When Cs₂FeBrF₆ [I4/mmm] (uniaxial [110] strain of +1.2%) is calculated with hybrid DFT (HSE06), the theoretical band gap is 3.21 eV.
We ran r2SCAN-L on V9O17 [P-1] (+0.75% biaxial strain in the (001) plane) (remark: doubtful: the cells may differ in a second way, such as a distortion that only some of them made, so their differences needn't come from the stated change) and found that its theoretical band gap is 0.00 eV.
We ran r2SCAN+D3(BJ) on zirconium molybdenum oxide (ZrMo₂O₈) [P3̄m1] (uniaxial [11̄00] strain of +2%) (remark: doubtful: it relaxed to a cell whose proportions differ from the given one's by over 8%) and found that its theoretical band gap is 3.56 eV.
We ran OFR2 on Ba2CuH6 [I4/mmm] and found that its theoretical band gap is 0.00 eV.
We ran HSE12+SOC on the Pt-Ag compound PtAg₃ [Pm3̄m] and found that its theoretical band gap is 0.00 eV.
We ran r2SCAN+D3(BJ) on O [Cmcm] (unrelaxed symmetry: Cmcm) and found that its theoretical band gap is 1.27 eV.
We ran DFT-PBEsol on CdB₂O₄ [I4/m] (under uniaxial strain of -3.6% in the [001] direction, other dimensions fixed) and found that its theoretical band gap is 2.58 eV.
When NiSe5SF2 [P1] is calculated with vdW-DF2, the theoretical band gap is 0.67 eV.
We ran GW (G0W0@r2SCAN) on Zr₃S₅Se [R3] and found that its theoretical band gap is 1.78 eV.
We ran r2SCAN50 on Rb2AgCuTe2 [P-6m2] and found that its theoretical band gap is 3.67 eV.
We ran HSE12s on the Be-Hf compound Be₂Hf [P6/mmm] and found that its theoretical band gap is 0.00 eV.
When magnesium titanium oxide (Mg₆TiO₈) [Fm3̄m] is calculated with DD-RSH-CAM, the theoretical band gap is 7.97 eV.
When Ti₂Si₂O₇ [C2/m] (uniaxial [010] strain of +0.75%) is calculated with DFT (r2SCAN) (remark: doubtful: it relaxed to a cell whose proportions differ from the given one's by over 8%), the theoretical band gap is 0.43 eV.
When monoclinic CaSi₂O₅ is calculated with M06, the theoretical band gap is 7.83 eV.
When the Au-Ag-In compound Au₇Ag₂In₂ [Immm] is calculated with SCAN+rVV10, the theoretical band gap is 0.00 eV.
We ran hybrid DFT (HSE06) on the Ta-Mn-Pd compound TaMnPd₆ [P4/mmm] (under 5 GPa pressure) and found that its theoretical band gap is 0.00 eV.